First-principles data

With rev-vdW-DF2, we obtain for Ru(C2H5)Cp(CO)2 adsorbed on Ru(10-15) precovered with 8.9 NH per nm² (1.69 nm² cell) a shortest bond from adsorbate Ru to surface Ru of 2.76 Å, a shortest bond from adsorbate C to surface Ru of 2.08 Å, a shortest bond from adsorbate O to surface Ru of 2.23 Å, a longest Ru-C bond length within the adsorbate of 2.35 Å, a longest C-C bond length within the adsorbate of 1.52 Å and a longest C-O bond length within the adsorbate of 1.26 Å.